First-principles data

Formula  System  Theory  Remark  Bader charge on the attacked Mg atom [e]  Bader charge on the leaving O atom [e]
amorphous MgSiO3  reaction Mg-O + H2 → Mg-H + H-O of one molecule with one Mg-O bond, at one 2.01 Å bond picked for a low transition state, with the attacked Mg bonded to 4 O, and the leaving O to 1 Si and 3 Mg at angles of 88°, 91° and 122° to the bond, before the molecule comes  r²SCAN+rVV10  a learned potential made the glass  1.68  -1.66
amorphous CaMgSi2O6  reaction Mg-O + NH3 → Mg-NH2 + H-O of one molecule with one Mg-O bond, at one 2.01 Å bond picked for a low transition state, with the attacked Mg bonded to 4 O, and the leaving O to 1 Si, 2 Mg and 1 Ca at angles of 87°, 113° and 126° to the bond, before the molecule comes  r²SCAN+rVV10  a learned potential made the glass  1.70  -1.62